DFT results

At the HSE06-D3(BJ)//r2SCAN+rVV10 level, the reaction InCH3(g) → InCH3* (adsorption of a growth species) on H-covered AlN(000-1) (H on three top atoms in four, 1.00 nm² cell) (remark: not checked against measurements) shows an adsorption energy (negative if bound) of -1.34 eV. At the HSE06-D3//r2SCAN+rVV10 level, AlMe2Cl adsorbed on bare anatase TiO2(101) (0.86 intact molecules per nm²) (remark: not checked against measurements) shows an E_ad with ½ E([AlMe2Cl]2) as the gas-phase reference of -1.53 eV. At the rev-vdW-DF2//r2SCAN+rVV10 level, AlMe3 adsorbed on hydroxylated monoclinic HfO2(001), with 7.6 bridging OH per nm² (0.95 intact molecules per nm²) (remark: not checked against measurements) shows a binding energy relative to ½ Al2Me6(g) (negative = more stable than the free dimer) of -1.02 eV. At the HSE06-D3(BJ)//r2SCAN+rVV10 level, the reaction InCH3(g) → InCH3* (adsorption of a growth species) on adsorbate-free As-terminated Si(001) surface with 2×1 periodicity (2.36 nm² slab cell) (remark: not checked against measurements; its electronic state is in doubt) shows an adsorption energy (negative values indicate binding) of -1.25 eV. According to r2SCAN+rVV10, AlMe3 on F-terminated Si(100)-(2×1) with one F per dimer atom (0.85 intact molecules per nm²) (remark: not checked against measurements; at best metastable, as a reacted form is lower in r2SCAN+rVV10) has a binding energy relative to ½ Al2Me6(g) (negative = more stable than the free dimer) of -0.07 eV. At the rev-vdW-DF2 on r2SCAN+rVV10 geometries level, one Xe atom on free-standing monolayer h-BN with a ten-atom hole (two fused rings) whose 8 rim atoms each carry one H (the relaxed defect's two sides differ, and one is called the upper) (remark: r2SCAN+rVV10 missed its lab check on the few such cases measured) shows an adsorption energy (in its physisorption well on the upper side, negative if bound) of -0.147 eV and an adsorption energy (in its physisorption well on the way out below, negative if bound) of -0.167 eV. According to r2SCAN+rVV10, AlCl3 adsorbate on a substrate-free MoS2 monolayer (0.72 intact molecules per nm²) (remark: not checked against measurements) has a ΔE_ads relative to ½ Al2Cl6(g) of -0.03 eV. At the r2SCAN+rVV10 on rescaled rev-vdW-DF2 geometries level, H* on Sc-terminated ScSi(010) (axes c < a < b, 1.7 H atoms/nm², most stable site) (remark: the same calculation in rev-vdW-DF2 missed its lab check on pure metals) shows an adsorption energy per H atom with respect to H2 gas (negative when exothermic) of -0.39 eV.